DFT results

crystal; system; functional; remark; nuclear quadrupole coupling constant C_Q of ¹⁷O [MHz]
amorphous InGaZnO4 (cooled at 270 K/ps); "O atom (bonded to 1 In, 1 Ga and 1 Zn; to 1 In, 2 Ga and 1 Zn without the defect; 2.38 Å from the defect) at an O vacancy (charge +2; the missing O was bonded to 1 In, 1 Ga and 2 Zn; nearest metals Zn at 1.6 Å, In at 2.3 Å, Zn at 2.3 Å, Ga at 2.7 Å and In at 3.4 Å)"; LAK on r²SCAN geometries; "such values missed their lab check; a learned potential made the glass"; 4.63